Simulation summary

Compound; Space group; Theory; Volume per atom [Å³ per atom]
HfMn3Pt12; P4/mmm; r²SCAN; 15
triclinic Pd2NiCo; P-1; r²SCAN; 13
Tl2BiSbTe4; P2/m; r2SCAN+rVV10; 34
orthorhombic AgK2H3; Cmce; r²SCAN; 19
monoclinic InBi2O4F; C2/m; r²SCAN; 14
rhombohedral V3RbFr2F12; R-3; r2SCAN+U; 18
tetragonal Pd2Hf2Ge; P4/mbm; r²SCAN; 18
Li4CuV5O15Cl; P4; r2SCAN+U; 14
rhombohedral CaGeF6; R-3; r²SCAN; 14
triclinic C10H8AgCuN5O8; P-1; r2SCAN+rVV10; 10
rhombohedral HfMgP2; R-3m; r²SCAN; 19
cubic Tl3TaPo4; I-43m; r2SCAN+rVV10; 37